DFT results

hybrid DFT (HSE06) gives ordered MgGeP0.5Sb1.5 (space group No. 5) a bulk modulus of 50 GPa. DFT-PBEsol gives ordered Cd0.75Hg0.25Se0.25Te0.75 (space group No. 160) a bulk modulus of 43 GPa.